Formula	Case	Theory	Remark	Result
α-cristobalite SiO2(101) with 4.9 single silanols per nm²	reaction O-H* + Si2Cl6 → O-SiCl3* + SiHCl3 (first ligand exchange; SiCl3 = trichlorosilyl), 1.63 nm² cell	transition-state theory on rev-vdW-DF2//r2SCAN+rVV10	r2SCAN+rVV10 missed its lab check on barriers; a higher saddle may lie on the way	log10 reaction rate (s⁻¹ per free site, from the gas, 1 Torr, 100 °C) -13.0; log10 reaction rate (s⁻¹ per free site, from the gas, 1 Torr, 200 °C) -10.3; log10 reaction rate (s⁻¹ per free site, from the gas, 1 Torr, 300 °C) -8.6; log10 reaction rate (s⁻¹ per free site, from the gas, 1 Torr, 400 °C) -7.3; log10 of the rate constant (s⁻¹) for reaction from the adsorbed state at 100 °C -6.8; log10 of the rate constant (s⁻¹) for reaction from the adsorbed state at 200 °C -2.9
β-Si3N4(0001) with 6.0 OH and 6.0 NH per nm²	etch step (*N)SiF3 + HCl(g) → *NH + SiClF3(g) (HCl breaking the last Si-N back bond; once the site has reacted with 2 HF), 1.50 nm² cell	transition-state theory on HSE06-D3(BJ)//r2SCAN+rVV10	r2SCAN+rVV10 missed its lab check on barriers; the reference surface relaxed to a lower form; the surface is metastable, as it has a lower form	log10 reaction rate (s⁻¹ per free site, from gas, 1 Torr, 25 °C) -8.7; log10 reaction rate (s⁻¹ per free site, from gas, 1 Torr, 250 °C) -4.1; log10 reaction rate (s⁻¹ per free site, from gas, 1 Torr, 600 °C) -1.5; log10 of the rate constant in s⁻¹ for reaction from the adsorbed state at 25 °C -5.6; log10 of the rate constant in s⁻¹ for reaction from the adsorbed state at 250 °C 2.0; log10 of the rate constant in s⁻¹ for reaction from the adsorbed state at 600 °C 6.1
clean Ge(001)-2×1	reaction SiH3Cl(g) → SiH2Cl* + H* (dissociative adsorption) at neighbouring atoms of two dimers in one row (bare Ge and bare Ge), 2.56 nm² cell	transition-state theory on r2SCAN+rVV10	this method missed its lab check on barriers	base-10 logarithm of the per-site rate (s⁻¹, per free site) of barrier crossing from the gas at 1 Torr and 300 °C 0.5; base-10 logarithm of the per-site rate (s⁻¹, per free site) of barrier crossing from the gas at 1 Torr and 400 °C 0.7; base-10 logarithm of the per-site rate (s⁻¹, per free site) of barrier crossing from the gas at 1 Torr and 500 °C 0.8; log10 of the rate constant in s⁻¹ from the adsorbed state at 300 °C 7.7; log10 of the rate constant in s⁻¹ from the adsorbed state at 400 °C 8.3; log10 of the rate constant in s⁻¹ from the adsorbed state at 500 °C 8.7
clean Si(001)-2×1, with one Sn atom just under the site	reaction PH3(g) → PH2* + H* (dissociative adsorption) at the two atoms of one dimer (bare Si and bare Si), 2.36 nm² cell	transition-state theory on HSE06-D3(BJ)//r2SCAN+rVV10	r2SCAN+rVV10 missed its lab check on barriers	base-10 logarithm of the per-site rate (s⁻¹, per free site) of barrier crossing from the gas at 1 Torr and 1000 °C 4.5
2×1-reconstructed Si(100) with each dimer atom terminated by one H	reaction Si-H* + ZrCl4 → Si-ZrCl3* + HCl (ligand exchange on a hydrogen-ended surface), surface cell area 1.18 nm²	transition-state theory on rev-vdW-DF2//r2SCAN+rVV10	not checked against measurements; the products lie above the transition state	base-10 logarithm of the per-site rate (s⁻¹, per free site) of barrier crossing from the gas at 1 Torr and 100 °C -14.1; base-10 logarithm of the per-site rate (s⁻¹, per free site) of barrier crossing from the gas at 1 Torr and 200 °C -10.7; base-10 logarithm of the per-site rate (s⁻¹, per free site) of barrier crossing from the gas at 1 Torr and 300 °C -8.5; base-10 logarithm of the per-site rate (s⁻¹, per free site) of barrier crossing from the gas at 1 Torr and 400 °C -6.8; log10 of the rate constant in s⁻¹ from the adsorbed state at 100 °C -7.8; log10 of the rate constant in s⁻¹ from the adsorbed state at 200 °C -3.4
Pt(111), with a quarter layer of O in fcc hollows (2×2)	etch step *Pt + *OH + HF(g) → *Pt-F + H2O(g) (HF turning OH into H2O; once the site has reacted with 1 HF), surface unit cell of 1.07 nm²	transition-state theory on RPBE//r2SCAN+rVV10	not checked against measurements; a lower path may exist; its electronic state is in doubt; the products lie above the transition state	log10 of the rate per empty site in s⁻¹ for gas-phase reactant at 1 Torr crossing the barrier at 600 °C 2.8
fluorinated w-ZnO(10$\bar{1}$0) (11.9 F/nm²)	ligand transfer F* + SiCl4 → Cl* + SiFCl3, which hands Cl to a top Zn atom (originally bonded to 4 F and 1 O; already with 1 Cl in place of as many F), surface unit cell of 1.34 nm²	transition-state theory on r2SCAN+rVV10	this method missed its lab check on barriers; the surface is metastable, as it has a lower form	log10 of the rate per empty site in s⁻¹ for gas-phase reactant at 1 Torr crossing the barrier at 150 °C -0.4; log10 of the rate per empty site in s⁻¹ for gas-phase reactant at 1 Torr crossing the barrier at 250 °C -0.1; log10 of the rate per empty site in s⁻¹ for gas-phase reactant at 1 Torr crossing the barrier at 350 °C 0.1; log10 of the rate constant (s⁻¹) from the adsorbed state at 150 °C 4.9; log10 of the rate constant (s⁻¹) from the adsorbed state at 250 °C 6.2; log10 of the rate constant (s⁻¹) from the adsorbed state at 350 °C 7.0
clean Si0.5Ge0.5(001)-2×1, strained to the lattice of Si (−2.0%)	reaction Si2H6(g) → Si2H5* + H* (dissociative adsorption) at the two atoms of one dimer (bare Ge and bare Ge), 2.36 nm² cell	transition-state theory on RPBE//r2SCAN+rVV10	r2SCAN+rVV10 missed its lab check on barriers; one random arrangement of the alloy	base-10 logarithm of the per-site rate (s⁻¹, per free site) of barrier crossing from the gas at 1 Torr and 400 °C -5.1; base-10 logarithm of the per-site rate (s⁻¹, per free site) of barrier crossing from the gas at 1 Torr and 600 °C -3.6; base-10 logarithm of the per-site rate (s⁻¹, per free site) of barrier crossing from the gas at 1 Torr and 800 °C -2.7; base-10 logarithm of the per-site rate (s⁻¹, per free site) of barrier crossing from the gas at 1 Torr and 1000 °C -2.0
otherwise H-covered 4H-SiC(000-1) with bilayer steps	reaction SiCl3CH3(g) → SiCl2CH3* + Cl* (dissociative adsorption; SiCl2CH3 goes to the C atom and Cl to the Si atom) at an atom of a step's edge and a top atom bonded to it (bare Si and bare C), 2.62 nm² cell	transition-state theory on HSE06-D3(BJ)//r2SCAN+rVV10	r2SCAN+rVV10 missed its lab check on barriers	base-10 logarithm of the per-site rate (s⁻¹, per free site) of barrier crossing from the gas at 1 Torr and 1100 °C 2.6; base-10 logarithm of the per-site rate (s⁻¹, per free site) of barrier crossing from the gas at 1 Torr and 1350 °C 2.4; base-10 logarithm of the per-site rate (s⁻¹, per free site) of barrier crossing from the gas at 1 Torr and 1600 °C 2.3; log10 of the rate constant in s⁻¹ from the adsorbed state at 1100 °C 11.2; log10 of the rate constant in s⁻¹ from the adsorbed state at 1350 °C 11.3; log10 of the rate constant in s⁻¹ from the adsorbed state at 1600 °C 11.3
hydroxylated β-Ga2O3(010), with 5.8 terminal OH and 5.8 bridging OH per nm²	reaction O-H* + SnI4 → O-SnI3* + HI (first ligand exchange), 1.37 nm² cell	transition-state theory on rev-vdW-DF2//r2SCAN+rVV10	r2SCAN+rVV10 missed its lab check on barriers; a higher saddle may lie on the way; the products lie above the transition state	base-10 logarithm of the per-site rate (s⁻¹, per free site) of barrier crossing from the gas at 1 Torr and 200 °C 2.7; base-10 logarithm of the per-site rate (s⁻¹, per free site) of barrier crossing from the gas at 1 Torr and 300 °C 2.1; base-10 logarithm of the per-site rate (s⁻¹, per free site) of barrier crossing from the gas at 1 Torr and 400 °C 1.8; log k (base 10, s⁻¹) relative to an intermediate as the starting state, T = 100 °C 3.2; log k (base 10, s⁻¹) relative to an intermediate as the starting state, T = 200 °C 5.3; log k (base 10, s⁻¹) relative to an intermediate as the starting state, T = 300 °C 6.7
fluorine-terminated m-HfO$_2$($\bar{1}$11) with a F surface density of 18.3 nm⁻²	ligand transfer F* + SOCl2 → Cl* + SOFCl, which hands Cl to a top Hf atom (originally bonded to 5 F and 3 O), surface unit cell of 1.31 nm²	transition-state theory on ωB97M-V//r2SCAN+rVV10	r2SCAN+rVV10 missed its lab check on barriers; a higher saddle may lie on the way; other bonds change too; the barrier may be largely the molecule's release from another site; the products lie above the transition state; the starting site has a lower form; the surface is metastable, as it has a lower form	log10 of the rate per empty site in s⁻¹ for gas-phase reactant at 1 Torr crossing the barrier at 150 °C -2.7; log10 of the rate per empty site in s⁻¹ for gas-phase reactant at 1 Torr crossing the barrier at 250 °C -2.1; log10 of the rate per empty site in s⁻¹ for gas-phase reactant at 1 Torr crossing the barrier at 350 °C -1.6; log10 of the rate constant (s⁻¹) from the adsorbed state at 150 °C 0.5; log10 of the rate constant (s⁻¹) from the adsorbed state at 250 °C 2.9; log10 of the rate constant (s⁻¹) from the adsorbed state at 350 °C 4.5
α-Al$_2$O$_3$(0001), hydroxylated, 15.3 bridging OH groups/nm²	reaction O-AlMe2* + H2O2 → O-AlMe(OMe)* + H2O (oxidant's insertion; following O-H* + AlMe3 → O-AlMe2* + CH4; the grafted Al is bonded to one O and one OH of the surface), surface cell area 1.37 nm²	transition-state theory on RPBE//r2SCAN+rVV10	not checked against measurements	base-10 logarithm of the per-site rate (s⁻¹, per free site) of barrier crossing from the gas at 1 Torr and 100 °C -2.4; base-10 logarithm of the per-site rate (s⁻¹, per free site) of barrier crossing from the gas at 1 Torr and 200 °C -1.6; base-10 logarithm of the per-site rate (s⁻¹, per free site) of barrier crossing from the gas at 1 Torr and 300 °C -1.1; base-10 logarithm of the per-site rate (s⁻¹, per free site) of barrier crossing from the gas at 1 Torr and 400 °C -0.7